DFT results

When the reaction O-H* + Mo(NtBu)2(NMe2)2 → O-Mo(NtBu)(NHtBu)(NMe2)2* (Mo(NtBu)2(NMe2)2 = bis(tert-butylimido)bis(dimethylamido)molybdenum) on amorphous HfO$_2$ with 6.7 OH/nm² (2.39 nm² surface unit cell, gas-phase pressure of 10 Pa) is calculated with transition-state theory on optB88-vdW//r²SCAN+rVV10 (remark: r2SCAN+rVV10 missed its lab check on sticking probabilities; one patch of a glass that a learned potential made; the product can fall back, so it assumes a further step that takes 1 s; with estimated vibrations), the log10(r$_{net}$ / s⁻¹) per site at 150 °C, competing reactions neglected is 4.1, the log10(r$_{net}$ / s⁻¹) per site at 250 °C, competing reactions neglected is 0.5, the log10(r$_{net}$ / s⁻¹) per site at 350 °C, competing reactions neglected is -2.8 and the log10(r$_{net}$ / s⁻¹) per site at 450 °C, competing reactions neglected is -5.1.